formula & method & remark & result \\
\hline
cubic BAs(110) with an α-Ti$_3$SiC$_2$(0001) overlayer & r²SCAN+rVV10 & - & shortest distance across the interface 2.21 angstrom; interfacial dipole -0.0390 eV \\
stack with a mixed oxide of silver (50%) and titanium (50%) between amorphous SiO$_2$ and amorphous HfO$_2$ & r2SCAN meta-GGA & a learned potential made the glass & threshold voltage shift ΔV$_{th}$ -0.655 V; increase in total thickness (Δd) 2.18 angstrom; formation energy E$_f$ per cation (crystalline oxide reference) 0.022 eV \\